Task: estimate the r2SCAN meta-GGA result for tetragonal BaCu$_2$O in P4/nmm, tetragonal.
Answer: formation energy -1.1 eV atom⁻¹

Q: What does r2SCAN meta-GGA give for Lu3S4 in Cmmm?
A: The formation energy is -2.3 eV atom⁻¹.

Task: estimate the r2SCAN meta-GGA result for Hg in Immm.
Answer: formation energy 0.0 eV atom⁻¹

Q: What does r2SCAN meta-GGA give for tetragonal Sc$_6$ZrN$_7$ in I4/mmm, tetragonal?
A: The formation energy is -2.2 eV atom⁻¹.

Task: estimate the r2SCAN meta-GGA result for orthorhombic Mn$_2$CoIr$_6$Ga$_2$Ge in Immm, orthorhombic.
Answer: formation energy -0.4 eV atom⁻¹

Task: estimate the DFT (PBEsol) result for trigonal Ca$_5$Tm$_{10}$H$_4$O$_{10}$F$_{16}$ in P$\bar{3}$m1, trigonal.
Answer: formation energy -3.5 eV atom⁻¹

Q: What does r2SCAN+U give for orthorhombic Li$_2$CuPO$_4$ in Pmn2$_1$, orthorhombic?
A: The formation energy is -2.2 eV atom⁻¹.

Q: What does r2SCAN+rVV10 give for MoB2S4 in P3?
A: The formation energy is -0.7 eV atom⁻¹.

Task: estimate the HSE06 hybrid DFT result for CdZn5Se3S3 in Pmm2.
Answer: formation energy -0.9 eV atom⁻¹

Q: What does DFT (PBEsol) give for Li2YZr2N4 in R-3m?
A: The formation energy is -1.5 eV atom⁻¹.

Task: estimate the r2SCAN meta-GGA result for hexagonal Zr$_5$Ti$_4$ in P6/mmm, hexagonal.
Answer: formation energy 0.1 eV atom⁻¹

Task: estimate the r2SCAN meta-GGA result for tetragonal YTaRu$_2$Os$_2$Sn$_2$ in P$\bar{4}$m2, tetragonal.
Answer: formation energy -0.3 eV atom⁻¹

Task: estimate the r2SCAN meta-GGA result for orthorhombic Mo$_3$O$_7$F$_2$ in Ama2, orthorhombic.
Answer: formation energy -2.3 eV atom⁻¹

Q: What does r2SCAN meta-GGA give for Y2H3F in Pn-3m?
A: The formation energy is -1.5 eV atom⁻¹.

Task: estimate the r2SCAN meta-GGA result for YSn in Cmcm.
Answer: formation energy -0.9 eV atom⁻¹

Task: estimate the r2SCAN meta-GGA result for cubic Sc$_4$Rh$_3$Sb$_3$ in I$\bar{4}$3d, cubic.
Answer: formation energy -1.0 eV atom⁻¹